Crystal, Symmetry, System, Functional, Remark, Result
orthorhombic GeHfO₄, Cmmm, -, SevenNet-l3i5 (machine-learned potential), without LO-TO splitting, highest zone-center phonon 758 cm⁻¹
NiCl₂ (nickel dichloride), -, ultrathin sheet, DFT-PBE, -, largest spin moment on one atom 1.487 μB
trigonal SnSiC₂, P3m1, "P3m1 configuration, 38% heteroatomic pairs", DFT-HSE06, -, theoretical band gap 1.9 eV
tetragonal SrSc₂ZrO₆, P4/mmm, -, rigid-ion Morse (force field), without LO-TO splitting, highest zone-center phonon 972 cm⁻¹